First-principles data

## pyrite-type CdSe2 [Pa-3]
DD-r2SCANH with spin-orbit coupling results
computed band gap: 1.63 eV

## TiMoN2 [P-6m2], NSP calculation
hybrid DFT (HSE06) results
computed band gap: 0.00 eV

## Ti5MoN6 [C2/m]
DFT-PBEsol results
computed band gap: 0.00 eV

## YB5O9 [P21/c]
hybrid DFT (HSE06) results
computed band gap: 7.40 eV

## Cs2S3 [Cmc21]
hybrid DFT (HSE06) results
computed band gap: 2.46 eV

## PbSc16Ge15O56 [R-3m]
hybrid DFT (HSE06) results
computed band gap: 4.76 eV

## LaGaTe2 [P21/m]
G0W0 with spin-orbit coupling results
computed band gap: 1.65 eV

## potassium red bronze (KMo3O9)
DFT (r2SCAN) results
computed band gap: 0.74 eV